Calculated properties

| Compound | System | Method | Remark | Electron affinity [eV] |
|---|---|---|---|---|
| ScGe2SbS5 | two-dimensional crystal, -2% uniaxial strain along a shortest lattice vector | GGA-PBE | doubtful | 5.50 |